[PBE+D3(BJ)] hexagonal ZrCl3 [P6_3/mcm]: lattice constant a = 6.332 Å, lattice constant c = 6.007 Å, density = 3.146 g/cm³, mean distance to the nearest neighbour = 2.544 Å, shortest distance from Zr to its first shell of neighbours = 2.544 Å, longest distance from Zr to its first shell of neighbours = 2.544 Å [measured: a = 6.36 Å (β-TiCl3 type, X-ray diffraction); ZrCl3 (hexagonal): density 3 g/cm³]
[DFT-r2SCAN] monoclinic RhPtAl2 [C2/m]: energy of formation = -0.80 eV per atom
[RPBE] monoclinic ordered Mg0.875Zn0.125O [P2/m], at 4.5 GPa: calculated smallest direct gap = 3.943 eV
[DFT-PBE] monoclinic PdPtCo2O4 [C2/m], +1% uniaxial strain along [001]: lattice constant a = 12.01 Å, lattice constant b = 2.850 Å, lattice constant c = 4.994 Å, density = 9.481 g/cm³, mean distance to the nearest neighbour = 1.936 Å, shortest distance from Pt to its first shell of neighbours = 2.003 Å
[DFT-r2SCAN] tetragonal LaYSc2O6 [P4/mmm]: calculated smallest direct gap = 3.041 eV
[SevenNet-0 (machine-learned potential)] InAlO3 [R32]: volume = 10.9 Å³ per atom
[PBE+D3(BJ)] Sn3S5Se [Cm], +1.5% shear strain between [100] and [010] (remark: doubtful): hole mass (harmonic mean over directions) = 0.816 m_e
[DFT-PBEsol] orthorhombic B4Al2P5As [Pmm2]: bulk modulus = 126 GPa
[PBEsol+U] tetragonal La2TiGaO6 [P4/mmm]: density of states at the Fermi level = 0.298 states/eV per atom, largest spin moment on one atom = 0.610 μB
[DFT-PBE] rhombohedral NiSnAs2 [R3m], -2% uniaxial strain along [11-20]: mean transverse strain = 0.782 %
[DFT-PBEsol] orthorhombic Zr3Nb2WN6 [Cmmm], on the lattice of Ti3Nb2WN6: mean distance to the nearest neighbour = 2.138 Å, mean distance from the Zr site to its 6 nearest neighbours = 2.143 Å
[DFT-r2SCAN] TaNbSi2C4 [P3m1], P3m1 order with 40% unlike pairs: density of states within about 0.4 eV of the Fermi level = 0.342 states/eV per atom
[DFT-PBEsol] trigonal InAlNSb [P3m1]: density = 5.395 g/cm³, mean distance to the nearest neighbour = 2.156 Å, lattice constant a = 3.878 Å, lattice constant c = 6.560 Å, mean distance from the N site to its 4 nearest neighbours = 2.194 Å
[PET-OMAD-S (machine-learned potential)] hexagonal SrHCl [P6_3/mmc]: elastic constant C44 = 29.31 GPa, Poisson's ratio (Hill average) = 0.190, longitudinal speed of sound in a polycrystal = 4.852 km/s, transverse speed of sound in a polycrystal = 3.003 km/s, elastic Debye temperature = 368.3 K
[DFT-HSE06] Cd2TiSnO6 [R3]: calculated band gap = 3.75 eV
[DFT-PBEsol] ZrMoSe4, 2D sheet, +2% uniaxial strain in its plane, at right angles to a shortest lattice vector: transverse strain in the plane = -0.437 %
[WC] NiAu4 [Im-3m]: density of states within about 0.2 eV of the Fermi level = 0.693 states/eV per atom
[PET-OMat-S (machine-learned potential)] ZrNBr, 2D sheet: lowest optical phonon at the zone centre (negative if imaginary) = 44.05 cm⁻¹
[GFN1-xTB (tight binding)] In5P2As3 [R3m], +1.5% biaxial strain in the (11-20) plane: energy relative to the unstrained cell = 3.274 meV/atom, mean in-plane stress, positive in tension = 1.296 GPa
[r²SCAN+rVV10] trigonal Ga2AlP3 [P3m1], on the lattice of In2AlP3: calculated smallest direct gap = 1.315 eV
[DFT-r2SCAN] Cs2InScH6 [Fm-3m]: hole mass (harmonic mean over directions) = 0.569 m_e
[PET-MAD-S 1.6 (machine-learned potential)] orthorhombic VMo3P4 [Pmm2], +2% uniaxial strain along [001]: volume = 14.3 Å³ per atom
[PBE+D3(BJ)] SnPtS4 [P3m1], -0.8% uniaxial strain along [11-20]: energy relative to the unstrained cell = 0.591 meV/atom, uniaxial stress, positive in tension = -1.121 GPa
[optB88-vdW] orthorhombic Cu6GaPb [Pmm2], -1% uniaxial strain along [100]: density of states within about 0.2 eV of the Fermi level = 0.291 states/eV per atom, energy relative to the unstrained cell = 0.370 meV/atom, uniaxial stress, positive in tension = -0.958 GPa